Crystal & Space group & System & Method & Mean tensile surface stress (τ11 + τ22)/2 [N/m] \\
\hline
TaH₂ & Fm3̄m, No. 225 & (110)-oriented surface, outermost layer TaH₂, subsurface TaH₂ & DFT (r2SCAN) & 0.4 \\